C6H12Li2O12S2 [P-1] was studied in r²SCAN+rVV10, where its S rms displacement from equilibrium along a, ⟨u_a²⟩^(1/2), at 298 K equals 0.107 Å, its u_rms(S) along b at 298 K equals 0.103 Å and its rms displacement of S along c at 298 K equals 0.102 Å.
Within DFT-r2SCAN, Na2Er2B2TeO10 [P2_1/c] is found to have an O rms displacement from equilibrium along a, ⟨u_a²⟩^(1/2), at 298 K of 0.085 Å, a u_rms(O) along b at 298 K of 0.090 Å and an rms displacement of O along c at 298 K of 0.083 Å.
RbGaSbH [P3m1] was studied in r²SCAN+rVV10, where its rms displacement of Rb along c at 298 K equals 0.160 Å, its square root of the mean-square displacement (MSD) of Rb along an axis normal to c at 298 K equals 0.150 Å, its rms displacement of Ga along c at 298 K equals 0.132 Å, its square root of the mean-square displacement (MSD) of Ga along an axis normal to c at 298 K equals 0.112 Å, its rms displacement of Sb along c at 298 K equals 0.136 Å and its square root of the mean-square displacement (MSD) of Sb along an axis normal to c at 298 K equals 0.105 Å.
Within DFT-r2SCAN, beta-La2WO6 [P2_12_12_1] is found to have an O rms displacement from equilibrium along a, ⟨u_a²⟩^(1/2), at 298 K of 0.093 Å, a u_rms(O) along b at 298 K of 0.107 Å and an rms displacement of O along c at 298 K of 0.090 Å.
MnVO4 [Imma] was studied in r²SCAN+U, where its Mn rms displacement from equilibrium along a, ⟨u_a²⟩^(1/2), at 298 K equals 0.055 Å, its u_rms(Mn) along b at 298 K equals 0.057 Å, its rms displacement of Mn along c at 298 K equals 0.091 Å, its V rms displacement from equilibrium along a, ⟨u_a²⟩^(1/2), at 298 K equals 0.064 Å, its u_rms(V) along b at 298 K equals 0.059 Å and its rms displacement of V along c at 298 K equals 0.066 Å.
CsNdO2 [P6_3/mmc] was studied in DFT-r2SCAN, where its rms displacement of Cs along c at 298 K equals 0.120 Å, its square root of the mean-square displacement (MSD) of Cs along an axis normal to c at 298 K equals 0.102 Å, its rms displacement of Nd along c at 298 K equals 0.088 Å, its square root of the mean-square displacement (MSD) of Nd along an axis normal to c at 298 K equals 0.069 Å, its rms displacement of O along c at 298 K equals 0.096 Å and its square root of the mean-square displacement (MSD) of O along an axis normal to c at 298 K equals 0.089 Å.
Cs3LaY2S6 [C2/m] was studied in r²SCAN+rVV10, where its Cs rms displacement from equilibrium along a, ⟨u_a²⟩^(1/2), at 298 K equals 0.137 Å, its u_rms(Cs) along b at 298 K equals 0.137 Å, its rms displacement of Cs along c at 298 K equals 0.117 Å, its La rms displacement from equilibrium along a, ⟨u_a²⟩^(1/2), at 298 K equals 0.086 Å, its u_rms(La) along b at 298 K equals 0.086 Å and its rms displacement of La along c at 298 K equals 0.099 Å.
Within DFT-r2SCAN, Y3Si6N11 [P4bm] is found to have an rms displacement of Y along c at 298 K of 0.074 Å, a square root of the mean-square displacement (MSD) of Y along an axis normal to c at 298 K of 0.066 Å, an rms displacement of Si along c at 298 K of 0.053 Å, a square root of the mean-square displacement (MSD) of Si along an axis normal to c at 298 K of 0.055 Å, an rms displacement of N along c at 298 K of 0.066 Å and a square root of the mean-square displacement (MSD) of N along an axis normal to c at 298 K of 0.074 Å.
Within DFT-r2SCAN, Na2Cu(OH)4 [Pna2_1] is found to have an O rms displacement from equilibrium along a, ⟨u_a²⟩^(1/2), at 298 K of 0.122 Å, a u_rms(O) along b at 298 K of 0.125 Å, an rms displacement of O along c at 298 K of 0.101 Å, a H rms displacement from equilibrium along a, ⟨u_a²⟩^(1/2), at 298 K of 0.182 Å, a u_rms(H) along b at 298 K of 0.187 Å and an rms displacement of H along c at 298 K of 0.147 Å.
Within r²SCAN+U, MgTi2O4 [I4_1/a] is found to have an rms displacement of Mg along c at 298 K of 0.074 Å, a square root of the mean-square displacement (MSD) of Mg along an axis normal to c at 298 K of 0.071 Å, an rms displacement of Ti along c at 298 K of 0.066 Å, a square root of the mean-square displacement (MSD) of Ti along an axis normal to c at 298 K of 0.064 Å, an rms displacement of O along c at 298 K of 0.074 Å and a square root of the mean-square displacement (MSD) of O along an axis normal to c at 298 K of 0.071 Å.
Within DFT-r2SCAN, Ba3GaO4F [I4/mcm] is found to have an rms displacement of F along c at 298 K of 0.169 Å and a square root of the mean-square displacement (MSD) of F along an axis normal to c at 298 K of 0.095 Å.
Mg2MnSnO6 [R3] was studied in r²SCAN+U, where its rms displacement of O along c at 298 K equals 0.070 Å and its square root of the mean-square displacement (MSD) of O along an axis normal to c at 298 K equals 0.066 Å.
Within r²SCAN+rVV10, NiPtS4 [P2/m] is found to have a Ni rms displacement from equilibrium along a, ⟨u_a²⟩^(1/2), at 298 K of 0.068 Å, a u_rms(Ni) along b at 298 K of 0.068 Å, an rms displacement of Ni along c at 298 K of 0.101 Å, a Pt rms displacement from equilibrium along a, ⟨u_a²⟩^(1/2), at 298 K of 0.064 Å, a u_rms(Pt) along b at 298 K of 0.060 Å and an rms displacement of Pt along c at 298 K of 0.099 Å.
Within DFT-r2SCAN, Sr2TiIrO6 [C2/m] is found to have an Ir rms displacement from equilibrium along a, ⟨u_a²⟩^(1/2), at 298 K of 0.049 Å, a u_rms(Ir) along b at 298 K of 0.049 Å, an rms displacement of Ir along c at 298 K of 0.048 Å, an O rms displacement from equilibrium along a, ⟨u_a²⟩^(1/2), at 298 K of 0.090 Å, a u_rms(O) along b at 298 K of 0.095 Å and an rms displacement of O along c at 298 K of 0.091 Å.
defect chalcopyrite ZnGa2S4 was studied in DFT-r2SCAN, where its rms displacement of Zn along c at 298 K equals 0.108 Å, its square root of the mean-square displacement (MSD) of Zn along an axis normal to c at 298 K equals 0.101 Å, its rms displacement of Ga along c at 298 K equals 0.089 Å, its square root of the mean-square displacement (MSD) of Ga along an axis normal to c at 298 K equals 0.093 Å, its rms displacement of S along c at 298 K equals 0.093 Å and its square root of the mean-square displacement (MSD) of S along an axis normal to c at 298 K equals 0.093 Å.
DySBr [Pmmn] was studied in r²SCAN+rVV10, where its Br rms displacement from equilibrium along a, ⟨u_a²⟩^(1/2), at 298 K equals 0.117 Å, its u_rms(Br) along b at 298 K equals 0.189 Å and its rms displacement of Br along c at 298 K equals 0.124 Å.